Computed values

## individual Mg atom on the (100) surface of Rh
transition-state theory on PBEsol with r2SCAN+rVV10's prefactor results
remark: the same calculation in r2SCAN+rVV10 missed its lab check on barriers
rate constant k_hop(25 °C) per path, easiest direction: 6700 s⁻¹
rate constant k_hop(100 °C) per path, easiest direction: 400000 s⁻¹
rate constant k_hop(250 °C) per path, easiest direction: 4.3e+07 s⁻¹
rate constant k_hop(400 °C) per path, easiest direction: 5.7e+08 s⁻¹